With r²SCAN+rVV10 with HSE06 band edges, we obtain for Al_Zn in trigonal Zn2TeSe in P3m1, no. 156 (Wyckoff 1b, x = 1/3, y = 2/3, z = 0.47, at the chemical potential limit most favourable to the defect) a defect formation energy of the +1 charge state for EF at the valence band edge of -0.69 eV and a defect formation energy of the 0 charge state for EF at the valence band edge of 0.79 eV.